With ωB97M-V//ωB97X-D3(BJ), we obtain for gaseous Sn(tBu) (name: (tert-butyl)tin) (remark: not checked against measurements) a vertical ionisation energy (VIE) of 6.56 eV, an IP_ad of 6.48 eV, an electron affinity at the fixed neutral geometry of 0.89 eV, an EA_ad of 1.00 eV and a vertical detachment energy of the anion of 1.02 eV.